{"compound": "Co7Rh", "space_group": "Fm-3m", "system": "+4.5% biaxial strain in the (001) plane, other dimensions held", "method": "PBEsol+DMFT", "max. long-lived d moment (PM state) [μB]": 1.206, "largest unscreened (instantaneous) d-shell local moment [μB]": 1.756, "quasiparticle mass enhancement 1/Z": 2.896}
{"compound": "IrMoTaMn", "space_group": "P-43m", "method": "PBEsol+DMFT", "max. long-lived d moment (PM state) [μB]": 2.928, "largest unscreened (instantaneous) d-shell local moment [μB]": 3.265}
{"compound": "Ti3IrCo2", "space_group": "P-3m1", "system": "+1% uniaxial strain along [1-100]", "method": "PBEsol+DMFT", "max. long-lived d moment (PM state) [μB]": 0.794, "largest unscreened (instantaneous) d-shell local moment [μB]": 1.619, "quasiparticle mass enhancement 1/Z": 1.867}
{"compound": "CoSc2Mg2", "space_group": "I4/mmm", "system": "at 8 GPa", "method": "PBEsol+DMFT", "max. long-lived d moment (PM state) [μB]": 0.325, "largest unscreened (instantaneous) d-shell local moment [μB]": 1.430, "quasiparticle mass enhancement 1/Z": 1.330}
{"compound": "B2 CoSi", "system": "-1.5% biaxial strain in the (001) plane", "method": "PBEsol+DMFT", "max. long-lived d moment (PM state) [μB]": 0.254, "largest unscreened (instantaneous) d-shell local moment [μB]": 1.311, "quasiparticle mass enhancement 1/Z": 1.455}
{"compound": "CdCuMn2", "space_group": "F-43m", "system": "on the lattice of Mn2CuIn", "method": "PBEsol+DMFT", "max. long-lived d moment (PM state) [μB]": 3.441, "largest unscreened (instantaneous) d-shell local moment [μB]": 3.594}
{"compound": "Ti3Si2O", "space_group": "C2/m", "method": "PBEsol+DMFT", "max. long-lived d moment (PM state) [μB]": 0.147, "largest unscreened (instantaneous) d-shell local moment [μB]": 1.616, "quasiparticle mass enhancement 1/Z": 1.217}
{"compound": "Fe2ScY5O2", "space_group": "Amm2", "method": "PBEsol+DMFT", "max. long-lived d moment (PM state) [μB]": 0.520, "largest unscreened (instantaneous) d-shell local moment [μB]": 1.885, "quasiparticle mass enhancement 1/Z": 1.279}
{"compound": "CuPt5Co4", "space_group": "P4/mmm", "system": "+2% biaxial strain in the (001) plane", "method": "PBEsol+DMFT", "max. long-lived d moment (PM state) [μB]": 1.412, "largest unscreened (instantaneous) d-shell local moment [μB]": 1.845, "quasiparticle mass enhancement 1/Z": 3.073}
{"compound": "Mn2CaO3", "space_group": "Immm", "method": "PBEsol+DMFT", "max. long-lived d moment (PM state) [μB]": 4.855, "largest unscreened (instantaneous) d-shell local moment [μB]": 4.870}
{"compound": "CuPt4Ni4", "space_group": "I4/mmm", "system": "+3% biaxial strain in the (110) plane, other dimensions held", "method": "PBEsol+DMFT", "max. long-lived d moment (PM state) [μB]": 0.445, "largest unscreened (instantaneous) d-shell local moment [μB]": 1.057, "quasiparticle mass enhancement 1/Z": 1.954}
{"compound": "SnNiMn2", "space_group": "P4/mmm", "method": "PBEsol+DMFT", "max. long-lived d moment (PM state) [μB]": 3.377, "largest unscreened (instantaneous) d-shell local moment [μB]": 3.557}
{"compound": "GeCrF6", "space_group": "R-3", "method": "PBEsol+DMFT", "max. long-lived d moment (PM state) [μB]": 3.877, "largest unscreened (instantaneous) d-shell local moment [μB]": 3.909}
{"compound": "Pd3Cr", "space_group": "I4/mmm", "system": "-1.6% biaxial strain in the (001) plane", "method": "PBEsol+DMFT", "max. long-lived d moment (PM state) [μB]": 4.026, "largest unscreened (instantaneous) d-shell local moment [μB]": 4.167}
{"compound": "Bi2FeSrO6", "space_group": "R3", "system": "+1% uniaxial strain along [0001]", "method": "PBEsol+DMFT", "max. long-lived d moment (PM state) [μB]": 4.703, "largest unscreened (instantaneous) d-shell local moment [μB]": 4.732}
{"compound": "TiWCo5RuAl4", "space_group": "Pmmm", "method": "PBEsol+DMFT", "max. long-lived d moment (PM state) [μB]": 0.361, "largest unscreened (instantaneous) d-shell local moment [μB]": 1.586, "quasiparticle mass enhancement 1/Z": 1.525}